Simulation summary

amorphous InGaZnO4, Ga atom (bonded to 4 O; 2.50 Å from the defect) at interstitial H (charge -1; as H on metal; nearest metals Ga at 1.5 Å, Zn at 2.3 Å, Ga at 2.5 Å, Ga at 2.9 Å and Zn at 3.0 Å) by DFT-r2SCAN (remark: not checked against measurements; a learned potential made the glass; the structure isn't a minimum in HSE06; usually not the lowest form at this charge; without the cell's charged background, about 0.2 eV higher per unit of positive charge; with the core hole its sign may differ) -> ΔEB(Ga 1s, initial state) with respect to the pristine-film Ga average 0.05 eV, initial-state contribution to the Ga 1s binding energy shift, referenced to the same atom with no defect present 0.08 eV